| crystal | space group | case | functional | E_vac − E_CBM [eV] |
|---|---|---|---|---|
| As2SSe2 | R-3m | sheet, thickness 1 layer | r2SCAN+D3(BJ) | 4.4 |